Simulation summary

Within r2SCAN+rVV10, C14H16FeN2O6 (P2_1/c) is found to have an average iron spin moment with its induced spin polarisation included of 4 μB.
FeVO4 (I-4) was studied in r2SCAN+U, where its average iron spin moment with its induced spin polarisation included equals 5 μB.